DFT results

| compound | space group | case | theory | remark | result |
|---|---|---|---|---|---|
| ZrTiSnS6 | P3m1 | +2% uniaxial strain along [11-20] | r²SCAN+D3(BJ) | without LO-TO splitting | highest-frequency Γ mode without LO–TO splitting 370 cm^-1 |
| Ti2Al | P63/mmc | - | PBEsol | - | average volume per atom 16.1 Å^3/atom |
| YSc2Pd3 | P4/mmm | - | r2SCAN | - | electrical resistivity at 300 K 13.2 μΩ-cm |
| Cd2Zn3Te5 | I-4m2 | - | rVV10 | - | conduction-band effective mass 0.05 m0 |
| Ca3NF3 | P21/m | - | HSE06 | - | calculated E_gap 3.42 eV |
| Fe4Cu5 | I4/mmm | - | rVV10 | - | net magnetic moment μ 1.09 μB/atom |
| CsNaSeF6 | P312 | +2% biaxial strain in the (0001) plane, other dimensions held | DD-r²SCANH | - | calculated lowest direct band-gap energy E_dir 8.674 eV |
| Li2SiSSe2 | Cmc21 | on the lattice of Li2GeSSe2 | PBEsol | without LO-TO splitting | highest-frequency Γ mode without LO–TO splitting 466 cm^-1 |
| Mg2ZnCdSe4 | I-4 | - | PBEsol | - | elastic stiffness constant C13 45.64 GPa; elastic stiffness constant C33 66.21 GPa; elastic stiffness constant C44 25.06 GPa; ν_H 0.350; longitudinal sound speed in the polycrystalline material 4.146 km/s; v_t (polycrystal) 1.991 km/s |
| GaAl2N3 | Imm2 | -2% biaxial strain in the (001) plane | PET-MAD-S 1.6+D3(BJ) (machine-learned potential) | - | elastic strain energy 8.152 meV atom⁻¹; ⟨σ_∥⟩ (tension positive) -6.310 GPa |
| CrRh2Pt | C2/m | - | LDA | - | calculated E_gap 0.00 eV |
| Ag2ZnGeTe4 | I-4 | - | AM05 | doubtful: the gap is so narrow that the bands may be crossed or inverted | calculated lowest direct band-gap energy E_dir 0.049 eV |
| Ir4NiAu | P4/mmm | - | MACE-MPA-0 (machine-learned potential) | without LO-TO splitting | highest-frequency Γ mode without LO–TO splitting 218 cm^-1 |
| GaAlP2 | R3m | - | r2SCAN | - | lowest zone-centre optic mode frequency (negative when imaginary) 97.45 cm^-1 |
| WTiSi | Pmmn | on the lattice of WMoSi | PBEsol | - | mean density of states in a window of roughly ±0.2 eV centred on E_F 0.563 states/eV per atom; Drude plasma energy ħω_p averaged over directions 3.048 eV; directionally averaged resistivity–mean free path product 18.16 10⁻¹⁶ Ω m² |
| Sn5GeSi3C | Cm | at 1.5 GPa | PBEsol | - | lowest zone-centre optic mode frequency (negative when imaginary) 47.68 cm^-1 |